* LaIrAl3 (space group I4mm), (100) surface, 6.4 Å film: r2SCAN+D3(BJ) density of states within about 0.2 eV of the Fermi level 0.675 states/eV per atom
* TaNbAs2Se2 (space group C2/c): r²SCAN formation energy -0.66 eV/atom